First-principles data

When an Al$_{\mathrm{In}}$ (q = 0) center (site 4 of 4) in AlIn$_{2}$PSb$_{2}$ (space group #156) (48-atom cell, from the pure elements) is calculated with DFT-LDA (remark: doubtful: it includes the strain energy of another functional's geometry), the energy of formation is -0.34 eV.

We ran MGGAC on Al$_{4}$Ru$_{5}$Nb(110) surface (space group #123) (8.6 Å film) and found that its near-Fermi-level density of states (DOS, window half-width ≈ 0.2 eV) is 0.705 states/eV per atom.

We ran r²SCAN on the (100) surface of Sc2AgGa2 (space group P4/mbm) (13.4 Å film) and found that its mean nearest-neighbor separation is 2.693 angstrom, its separation of the film's two opposite outermost atomic planes is 12.41 angstrom and its shortest interatomic distance is 2.541 angstrom.

When La$_{8}$Sb$_{2}$Se$_{5}$S (space group #69) (close pair) is calculated with r²SCAN, the near-Fermi-level density of states (DOS, window half-width ≈ 0.4 eV) is 0.562 states/eV per atom and the pair interaction energy (negative = attractive) is -0.018 eV.

We ran r²SCAN on a neutral Ba vacancy in BaPdTe (space group P63/mmc) (24-atom cell) and found that its average nearest-neighbor outward relaxation at the defect site is -0.001 angstrom and its maximum host-atom displacement Δr$_{max}$ is 0.034 angstrom.

We ran GGA-PBEsol on a neutral C vacancy (site 1 of 2) in V5Al2C3 (space group R-3m) (40-atom cell) and found that its near-Fermi-level density of states (DOS, window half-width ≈ 0.4 eV) is 0.558 states/eV per atom.

We ran r2SCAN+rVV10 on Si substituting for P in FePS (space group P21/c) (25% Si) and found that its net spin magnetisation per cell is 1 Bohr magnetons and its highest spin moment of any atom is 1.115 Bohr magnetons.

We ran HSE on the (100) surface of MgSeO4 (space group I-4) (5.4 Å film) and found that its electron affinity χ is 3.80 eV.

We ran HSE on Co$_{2}$SrSb$_{2}$(101) surface (space group #139) (12.0 Å film) (remark: doubtful) and found that its work function φ is 4.94 eV.

We ran r2SCAN+rVV10 on a two-dimensional crystal of Ge$_{2}$SeTe (space group #26) (1 layer) and found that its cleaving energy is 0.43 J/m^2.

We ran r²SCAN on a Tl$_{\mathrm{Al}}$ center in AlAg$_{4}$Au$_{5}$ (space group #123) (1 in 4) and found that its near-Fermi-level density of states (DOS, window half-width ≈ 0.4 eV) is 0.265 states/eV per atom.

When Ta3Nb5 (space group Im-3m) is calculated with PET-OMat-S (machine-learned potential), the formation energy per atom is 0.00 eV atom⁻¹.